Crystal	Symmetry	Functional	Shear modulus [GPa]	Young's modulus [GPa]	Poisson ratio	Density [g/cm³]	Hydrostatic bulk modulus [GPa]	Universal anisotropy index
niobium vanadium boride (Nb3V2B6)	#65	DFT-r2SCAN	220	523	0.19	6.73	281	0.10